Simulation summary

SnSr2O2S2 (C2/m), bromine dopant on a sulfur site, on 1 of 8 sublattice sites by DFT (PBEsol) → substitution energy 0.57 eV
Cu2HgSnTe4 (I-42m), V substituting for Sn, 1 in 4 by HSE06 hybrid DFT (remark: doubtful: it includes the strain energy of another functional's geometry) → substitution energy -0.13 eV
yttrium carbide Y5C (R-3m), nitrogen dopant on a carbon site, on 1 of 4 sublattice sites by HSE06 hybrid DFT → substitution energy -2.40 eV
Sc-Pt-In compound ScPt6In (P4/mmm), aluminum dopant on an indium site, on 1 of 4 sublattice sites by DFT (PBEsol) → substitution energy -1.10 eV
magnesium vanadium sulfide MgV4S8 (F-43m), tellurium dopant on a sulfur site (4-fold site), on 1 of 32 sublattice sites by optPBE-vdW (remark: doubtful: it includes the strain energy of another functional's geometry) → substitution energy 1.63 eV
Ta2W2SSe7 (P3m1), Bi substituting for Se (site 3 of 7), 1 in 21 by optB88-vdW (remark: doubtful: it includes the strain energy of another functional's geometry) → substitution energy 2.55 eV
calcium vanadium oxide CaV2O5 (P21/m), barium dopant on a calcium site, on 1 of 4 sublattice sites by HSE06 hybrid DFT → substitution energy 0.48 eV
barium platinum silicide Ba2Pt5Si (I4mm), lead dopant on a silicon site, on 1 of 4 sublattice sites by MS1 (remark: doubtful: it includes the strain energy of another functional's geometry) → substitution energy 1.77 eV